Within DFT (r2SCAN), an O atom (bonded to 1 In and 2 Ga at 1.79 to 2.13 Å) in amorphous InGaZnO4 (defect-free, quenched sample 4) (remark: such values missed their lab check; a learned potential made the glass) is found to have a C_Q(¹⁷O) of -4.30 MHz and a quadrupole asymmetry parameter η of 0.86.